| formula | functional | interfacial work of separation [J/m^2] | minimum interfacial distance [Å] | interface dipole potential [eV] |
|---|---|---|---|---|
| ZnV$_{2}$O$_{6}$ (001)/SiGe (110) | r2SCAN+rVV10 | 0.790 | 1.71 | -0.205 |